DFT results

Formula	Symmetry	System	Method	Remark	Work function [eV]	expt.
AuBaMg2	-	(001) slab, thickness ≈ 13 Å, indices referred to the ordered cell, Li substituted for the outermost Mg	HSE06	-	2.78	-
PtGaSi	P4/nmm	(101) surface, 10.1 Å film	mTASK	-	4.67	-
Se2V	-	neutral vanadium antisite on the Se site in a sheet, 36-atom simulation cell	r2SCAN	doubtful	5.35	-
CoSi	Pnma	(100) surface, 5.3 Å film	r2SCAN	-	4.94	CoSi (P213): work function = 4.87 eV (polycrystal)
Ir2Rh	P-3m1, No. 164	(0001) slab, thickness t = 19.8 Å	r2SCAN+SOC	-	5.52	-
Ca3In3Pt2	P-62m, No. 189	(10-10) slab, thickness t = 12.7 Å	v2-sregTM	-	3.05	-
LaZn4	Cmcm	(100) surface, 12.5 Å film	r2SCAN	-	3.75	-
BaSi2	C2/m	(010) surface, 10.4 Å film	HSE06	-	3.27	-
CeClTe	-	(001) slab, thickness of about 8 Å, with substitution of the outermost Te by Se	LDA	doubtful	4.77	-
Cu3NiPt	Imm2, No. 44	(010) slab, thickness t = 7.0 Å	HSE06	-	4.71	-
Al4CoIrNi2	I4mm, No. 107	(100) slab, thickness t = 8.0 Å	PBEsol	-	4.96	-
ordered Ta0.375Nb0.625	P4/mmm, No. 123	(110) slab, thickness t = 4.6 Å	HSE06	-	4.48	-